Calculated properties

Compound; Space group; Case; Functional; Remark; Result
reaction Si3H8* → SiH3SiH2SiH2* + H* on Si-terminated PtSi(011) (axes b < a < c) precovered with 4.4 PF3 per nm²; -; A = 1.58 nm²; harmonic transition-state theory on RPBE//rev-vdW-DF2; "the layer has a lower arrangement that the search missed; the search may have missed a lower arrangement of the layer; the saddle is mainly another motion than the bond's breaking; the reactant is unbound in this method, so this means little"; "lg(k_fwd/s⁻¹) at 200 °C 2.1; lg(k_fwd/s⁻¹) at 300 °C 3.6; lg(k_fwd/s⁻¹) at 400 °C 4.7"
intermediate of the gas-phase ligand exchange YCp3 + AlCl3 → YCp2Cl + AlCpCl2; -; S = 0, new bonds formed and old bonds not yet broken; ωB97X-D3(BJ); -; "r(Y–C) of the scissile bond 2.66 angstrom; yttrium-carbon bond order from Mayer analysis for the bond that the reaction breaks 0.49; r(Al–Cl) of the scissile bond 2.22 angstrom; aluminum-chlorine bond order from Mayer analysis for the bond that the reaction breaks 0.74; r(Y–Cl) for the bond made in the reaction 2.67 angstrom; Y-Cl MBO (bond formed on reaction) 0.49"
originally bare rutile-type GeO2(110) slab with 3.7 O nm⁻² removed and 2 Br added in place of each; -; cell area 1.07 nm²; r²SCAN+rVV10; "a rebuilt layer, which a real surface needn't reach; sensitive to the slab's thickness; this coverage is unstable against its neighbours, or a lower structure was missed"; surface-modification-induced change in vacuum level relative to the electrostatic potential at the slab center 0.02 eV
α-cristobalite SiO2(101) with 4.9 single silanols per nm²; -; "band of the bend of CH bonded to two C and Ru (mixed with the C-C stretch of CH bonded to two C and Ru; the 3rd highest in wavenumber of 5 such; 2 modes per cell) at the reacting site before the step O-Ru(C5H5)* + H2O + H2O → O-Ru(OH)* + CpH + H2O (earlier: RuCp2 binds at O-H and loses Cp as CpH), 1.6 nm² cell"; r²SCAN+rVV10; -; weight of the assigned motion in the band 79 %
pristine β-Si3N4(0001); -; N atom (bonded to 2 C and Si) of intact adsorbed SiH(NMe2)3, coverage = 0.67/nm2; r²SCAN ΔSCF on r²SCAN+rVV10 geometries; "its lab check passed, but had no case like this; the surface is metastable, as it has a lower form; at best metastable, as a reacted form is lower"; "N 1s core ionization energy (relative to the vacuum level of the surface with no adsorbate, calibrated using one experimental peak) 404.77 eV; XPS chemical shift of N 1s from the substrate component 2.14 eV; N 1s initial-state shift vs. the substrate line 1.38 eV; screening component of the substrate-referenced nitrogen 1s binding-energy shift 0.76 eV"
a-InGaO (In:Ga = 2:1); -; O atom (bonded to 3 In and 1 Ga at 2.10 to 2.24 Å), non-defective cell, melt-quench realization 5; HSE06 on r²SCAN geometries; "such values missed their lab check; a learned potential made the glass"; oxygen-17 quadrupolar coupling C_Q 2.75 MHz
a-InZnO (In:Zn = 1:5); -; "O atom (bonded to 4 Zn; 2.84 Å from the defect) at an O vacancy holding one H (charge +1; as H on metal; the missing O was bonded to 4 Zn; nearest metals Zn at 1.9 Å, Zn at 2.0 Å, Zn at 2.0 Å, Zn at 2.6 Å and In at 3.0 Å)"; DFT-r2SCAN; "such values missed their lab check; a learned potential made the glass"; "oxygen-17 quadrupolar coupling C_Q 4.07 MHz; electric field gradient asymmetry parameter 0.38"
wurtzite GaN with Mg on 12.5% of the cation sites and Sn on 12.5% of the cation sites; -; stress-free, one quasi-random Ga36Mg6Sn6N48 cell, lowest unconstrained path found for polarization reversal in 48 formula units; DFT-r2SCAN; not checked against measurements; polarization reversal barrier 94.5 meV per formula unit
4H-SiC; -; O_i-B_Si pair, 4H polytype, charge 0, C1 but nearly Cs symmetry, local vibrational mode: the 2nd highest of 3; RPBE at r²SCAN's lattice; -; mode frequency (harmonic) 1043 cm^-1
IrSi; #62; vacancy-assisted Mn migration, Ir-site species + V_Ir pair, cell setting with b < a < c; optB86b-vdW on r²SCAN geometries; the same calculation in r2SCAN missed its lab check; activation energy of diffusion at a fixed vacancy concentration 2.57 eV
SiGe (F-43m) with V on 3.12% of the Si sites (7.3×10²⁰ cm⁻³); -; ordered alloy, periodic array of neutral dopants, at the undoped r2SCAN lattice, no spin-orbit coupling; DFT-r2SCAN; not checked against measurements; "undoped-host L-valley offset E_L − E_c 0.421 eV; L-valley energy relative to the conduction band edge (doped minus undoped) 0.011 eV"
amorphous In-Ga oxide (In:Ga = 1:2); -; "O atom (neighbours Ga at 1.82 Å (which has 4 O), In at 2.21 Å (7 O), In at 2.22 Å (5 O); 2.97 Å from the defect) at an O vacancy (charge 0; the missing O was bonded to 1 In and 2 Ga; nearest metals In at 1.7 Å, Ga at 1.8 Å, Ga at 2.8 Å, Ga at 3.1 Å and In at 3.3 Å), 1 eV broadening, energy scale calibrated to ZnO's measured peak"; LAK with a full core hole on r²SCAN geometries; "not checked against measurements; a learned potential made the glass; includes a lasting rearrangement of the glass"; "σ_peak (O K-edge absorption, 1st of 6 peaks) 1.00 Mb; maximum cross-section σ_max of O K-edge absorption peak 2 of 6 0.78 Mb; photoabsorption cross-section σ at the 3rd of 6 O K-edge peaks 0.64 Mb; absolute height of the 4th of 6 oxygen K-edge XAS peaks 0.72 Mb; absolute height of the 5th of 6 oxygen K-edge XAS peaks 0.36 Mb; absolute height of the 6th of 6 oxygen K-edge XAS peaks 0.38 Mb"
gas-phase InCl3 + Si2Cl6 silylation product complex before separation into In(SiCl3)Cl2 and SiCl4; -; in the singlet electronic state; r²SCAN-D4//ωB97X-D3(BJ); not checked against measurements; ΔH(298 K) relative to separated reactants -48.7 kJ/mol
fcc Ag Σ11 (113)[1-10] symmetric tilt grain boundary containing N solute; -; Γ = 1/0.70 atoms/nm²; DFT-PBEsol; the same calculation in r2SCAN missed its lab check; min E_seg vs. interstitial solute in bulk Ag (E_seg < 0: segregation favored) -0.48 eV
one V atom on a free-standing trigonal-prismatic (1H) MoTe2 monolayer lacking one Te atom in the upper face and the Te atom directly beneath it; -; -; HSE06+rVV10 on r²SCAN+rVV10 geometries; the same calculation in r2SCAN+rVV10 missed its lab check; "E_b at the lowest-energy site, relative to the free atom (positive = bound) 3.59 eV; transition-state energy for penetration relative to the free atom -3.00 eV; energy of the lowest-energy site referenced to the adatom on the pristine sheet -1.95 eV; energy difference between the penetration transition state and an adatom on the pristine sheet, positive if the transition state is higher -1.35 eV"
outward diffusion of S at the Si-terminated MnP-type RhSi(011) surface; -; axes b < a < c, 1.3 S atoms/nm², from its most stable site up to 2.15 Å deep to that on the surface; BEEF-vdW on rescaled rev-vdW-DF2 geometries; "not checked against measurements; metastable, as a structure with a displaced host atom lies over 1 eV lower; the saddle leads to a state with a displaced host atom; not the effective barrier, as the route passes a lower minimum that would trap the atom"; saddle-point energy relative to the initial site, ZPE not included 0.18 eV
Ge adatom on Zn(0001); -; -; transition-state theory on RPBE with r²SCAN+rVV10's prefactor; the same calculation in r2SCAN+rVV10 missed its lab check on barriers; surface-diffusion hop rate per path, lowest-barrier direction, 25 °C 1.1e+11 s⁻¹
rocksalt TaC; -; diffusion of the B_C-V_C complex, path: the lowest for long-range travel; DFT-PBEsol; "a rival form or path lies close; not checked against measurements"; "migration barrier at a hydrostatic volumetric strain of -1.5% 4.216 eV; migration barrier at a hydrostatic volumetric strain of +1.5% 3.969 eV; minimum hopping barrier among orientations at ε_biaxial = -2% in the (001) plane 4.076 eV; minimum hopping barrier among orientations at ε_biaxial = +2% in the (001) plane 3.607 eV; lowest migration barrier over all orientations with uniaxial stress along [100] giving -1% strain 4.069 eV; lowest migration barrier over all orientations with uniaxial stress along [100] giving +1% strain 3.949 eV"
single Fe impurity in carbon-doped silicon oxide (SiCOH) with 25% CH2 bridging; -; q = 0 e, averaged over the simulation cells; DFT-r2SCAN; the glass is a bond-switching model; "Bader charge of Fe at the highest-energy point of the migration path 0.62 e; total magnetization at the diffusion saddle point 4 μ_B; nearest-neighbor distance of Fe at the transition state of migration 1.56 angstrom; host strain energy at the saddle point of the hop 3.05 eV"
elementary step Si3H8* → SiH3SiH2* + SiH3* over the Si termination of NbSi2(10-12) in the presence of preadsorbed niobium (16.9 atoms/nm²); -; A = 1.53 nm²; harmonic transition-state theory on rev-vdW-DF2; "this method missed its lab check on clean surfaces' barriers; the surface itself rearranges; the layer rearranges into a lower form than its reference; an adsorbed state may be short-lived; the layer is metastable; only an estimate, as no saddle converged; may be too fast, as any rise to the separated fragments isn't counted; a reactant or product has no intact minimum"; log₁₀(k_−1/s⁻¹), reverse step, per site with θ = 1 for each reacting adsorbate, T = 300 °C -11.1
gas-phase ion-pair formation e⁻ + SnCl3(OEt) → SnCl3⁻ + OEt⁺ (rearranged) + e⁻; -; -; CCSD(T)//ωB97X-D3(BJ); not checked against measurements; thermodynamic energy threshold E_thr at 0 K 5.43 eV
(Be, Hf)-codoped GaN in the rocksalt structure (12.5% and 12.5% of cation sites, respectively); -; 0 GPa, Ga36Be6Hf6N48 quasirandom supercell, single configuration; DFT (LDA); the same calculation in r2SCAN+rVV10 missed its lab check; E − E_wz 599.1 meV per formula unit
adsorbed NH2 on clean RuO2(110); -; associative (non-dissociative) adsorption at 0.85 nm⁻²; r²SCAN+rVV10; "the slab's magnetism is unchecked; the slab's magnetism is probably much exaggerated"; "surface deformation energy 0.30 eV; adsorbate distortion energy 0.06 eV; interaction energy of the strained adsorbate and surface in the distortion/interaction analysis -2.93 eV; non-local van der Waals contribution to the adsorption energy -0.17 eV; change in zero-point energy upon adsorption 0.17 eV; highest harmonic vibrational frequency of the adsorbate 3574 cm^-1"
CH3CH(CH3)OH* → CH3CH(CH2)OH* + H* on Ru(0001) precovered with 2.9 CH2CHCH2/nm²; -; A = 1.02 nm²; harmonic transition-state theory on RPBE//rev-vdW-DF2; "may be too fast, as any rise to the separated fragments isn't counted; the reactant is unbound in this method, so this means little"; "lg(k_fwd/s⁻¹) at 200 °C 0.3; lg(k_fwd/s⁻¹) at 300 °C 2.4; lg(k_fwd/s⁻¹) at 400 °C 3.8"